Calculated properties

| crystal | symmetry | case | functional | remark | result |
|---|---|---|---|---|---|
| the aqueous cleavage of the Si-O bond of Si(OSiH3)(OH)F-OSiH3 (a cluster model of SiO2) by water | - | 3 further explicit waters, in pure water, associative path | LC-ωPBE-D3(BJ)/SMD//B3LYP-D4 | this method missed its lab check; the change with temperature is unreliable | common logarithm of the transition-state theory (TST) rate per bond per second in pure water at 80 °C 3.1; common logarithm of the transition-state theory (TST) rate per bond per second in pure water at 160 °C 3.3 |
| single Ru adatom on Ta(110) with 0.25 ML Zn substituted into the top layer | - | - | r2SCAN+rVV10 | the added element's arrangement is assumed | energy change for site exchange with a surface atom -1.281 eV |
| interstitial C atom at the Ti(0001)/CoSi2(111) coincidence interface with Si termination on the CoSi2 side | - | A = 0.86 nm² per solute, coincidence lattice of 7:12 surface meshes, azimuthal rotation 10.9°, Ti strained by -2.2% and -2.2% | DFT-PBEsol | the same calculation in r2SCAN missed its lab check; an idealized interface, with no sites tried inside the Ti; the partner has distorted; the fracture surfaces are metastable; the interface was relaxed in a higher electronic state; the conductor would break within itself first | change in Griffith work of interfacial separation per solute atom (Rice-Wang, negative if embrittling), solute on the titanium fracture surface 0.38 eV |
| amorphous In-Ga-Zn oxide (In:Ga:Zn = 2:1:1) | - | In atom (bonded to 6 O; 3.89 Å from the defect) at interstitial H (charge -1; as a hydroxyl; nearest metals In at 2.5 Å, In at 2.7 Å, Zn at 2.8 Å, Zn at 2.8 Å and In at 2.9 Å) | LAK on r2SCAN geometries | such values missed their lab check, which had only other elements; a learned potential made the glass; the structure isn't a minimum in HSE06; metals trap two of the electrons, and in HSE06 such forms are almost never as stable as charge +1; includes a lasting rearrangement of the glass | C_Q(¹¹⁵In) 228 MHz |
| monoclinic HfO2 | - | interstitial iron atom (Fe(i)), charge -1, spin 1/2, about C1 symmetry, nucleus: Hf with 7 O at 2.10 to 2.26 Å and 1 Fe at 2.70 Å, 2.7 Å from the atom with the most spin | r2SCAN on HSE06 geometries | hardly checked against measurements for such a metal; the orbital term is left out, and may be large; the isotropic part lacks core polarization | isotropic hyperfine coupling constant of ¹⁷⁷Hf -4.35 MHz; ¹⁷⁷Hf anisotropic hyperfine parameter b (A∥ = a + 2b) -2.70 MHz |
| antipolar orthorhombic ZrO2 (Pbca) with 6.25% N substitution on the anion sublattice and 3.12% compensating vacancies on the O sublattice | - | Zr32O58N4 supercell, cell shape and volume relaxed to zero stress | r2SCAN+rVV10 | - | ECN of Zr 6.6; mean Zr bond length 2.149 angstrom; ECN of O 3.4; mean O bond length 2.147 angstrom; ECN of N 3.8; mean N bond length 2.159 angstrom |
| Cu | Fm-3m | S(i) diffusion, at the energy maximum along the 3D migration pathway, S 6-fold coordinated by Cu, host Cu pushed off regular sites | DFT-r2SCAN | - | Bader charge on S -0.69 e; QTAIM atomic basin volume of S 13.7 Å³ |
| aqueous species TeO(C2H3O2)(OH)4⁻ | - | octahedral, singlet, ligand bound by 1 carboxyl O; ligand, in any protonation state: acetate | ωB97M-V/SMD//B3LYP-D4 with no outer waters | - | Te IAO atomic charge 2.77 e; intrinsic atomic orbital charge on the acetate ligand -0.57 e; average intrinsic atomic orbital (IAO) charge per OH ligand -0.52 e; net charge on the oxo O atom from IAO population analysis -1.14 e; most positive IAO partial charge among the hydrogen atoms 0.409 e |
| AlRu | Pm-3m | substitutional Al on the Ru sublattice at an anti-phase boundary on (110), R = 1/2[1-11], after in-plane sliding away from the ideal structure | DFT-r2SCAN | - | Bader charge of Al at the site nearest the fault plane 1.32 e; distance between aluminum and its closest atom, for Al on the site nearest the fault plane 2.617 angstrom; Bader charge on Al in the bulk-like region far from the fault 0.81 e; d_NN(Al) far from the fault 2.715 angstrom; defect relaxation volume away from the fault, in the bulk-like region 2.9 Å³ |
| amorphous InGaZnO4 quenched at 270 K/ps | - | In atom (with a share of the trapped electrons; neighbours O at 2.13 and 2.27 Å; H at 2.34 Å; nearest metal Zn at 2.58 Å; 2.34 Å from the defect) at an O vacancy holding one H (charge -1; as H on metal; the missing O was bonded to 2 In and 2 Zn; nearest metals Zn at 1.7 Å, Zn at 1.9 Å, In at 2.7 Å, In at 2.7 Å and Ga at 3.2 Å) | r2SCAN ΔSCF | not checked against measurements; a learned potential made the glass; metals trap two of the electrons, and in HSE06 such forms are almost never as stable as charge +1; includes a lasting rearrangement of the glass; without the cell's charged background, about 0.2 eV higher per unit of positive charge | indium 3d core-level binding energy minus its mean value in the film without defects 0.32 eV |
| N on O's site in amorphous In-Ga-Zn oxide (In:Ga:Zn = 10:1:1) | - | charge 0, with N bonded to Ga at 1.87 Å, In at 2.18 Å, In at 2.23 Å, In at 2.35 Å | DFT-r2SCAN | a learned potential made the glass | net atomic charge of that N from Bader analysis -1.27 e |
| Al6Re | Cmcm | interstitial Re, Re-Al dumbbell on Al's site, lowest such form found | RPBE + dilute-defect thermodynamics with r2SCAN vibrations | not checked against measurements | lg c_d at thermal equilibrium, 400 °C, stoichiometric material, c_d per lattice site -18.3; log10 of the equilibrium defect concentration per lattice site at 400 °C with 0.2 at.% excess Al -24.3; log10 of the equilibrium defect concentration per lattice site at 400 °C with 0.2 at.% excess Re -10.2 |